Within DFT-r2SCAN, wurtzite-type Zn0.67Mg0.33O containing Sc at 8.33% of cation sites and charge-balancing cation vacancies at 4.17% of cation sites (stress-free, one quasi-random Zn26Mg16Sc4O48 cell, single domain) (remark: not checked against measurements) is found to have a stress-form piezoelectric constant (e31) of -0.43 C/m², a stress-form piezoelectric constant (e15) of -0.32 C/m² and an effective thin-film piezoelectric coefficient e31,f of -2.17 C/m².